SevenNet-l3i5 (machine-learned potential) gives monoclinic Ge3Sn2Si3 (No. 8) a bulk elastic modulus of 63 GPa.

GFN1-xTB (tight binding) predicts that monoclinic InGa3Al3P7 (No. 8) has a bulk elastic modulus of 71 GPa.

LDA gives tetragonal MnFe2Ni (No. 123) (remark: doubtful) a bulk elastic modulus of 261 GPa.

PET-OMat-S (machine-learned potential) gives tetragonal SiGe5N8 (No. 82) a bulk elastic modulus of 193 GPa.

r2SCAN gives zinc-blende GeC (F-43m) a bulk elastic modulus of 195 GPa.

PET-OMAD-S (machine-learned potential) predicts that monoclinic Al4AsP3 (No. 6) has a bulk elastic modulus of 71 GPa.

PET-OMAD-S+D3(BJ) (machine-learned potential) gives orthorhombic Cd3ZnTe3Se (No. 38) a bulk elastic modulus of 50 GPa.

PBE gives cubic In7Mo (No. 229) (remark: not the ground state) a bulk elastic modulus of 48 GPa.

PBE predicts that MoGeSi (I4mm) has a bulk elastic modulus of 181 GPa.

EAM (force field) predicts that tetragonal Fe2Co3Ni3 (No. 115) has a bulk elastic modulus of 160 GPa.

PBEsol predicts that MgCdIn4O8 (F-43m) has a bulk elastic modulus of 141 GPa.

PBE gives Cs2Li2Br3Cl (P4mm) a bulk elastic modulus of 15 GPa.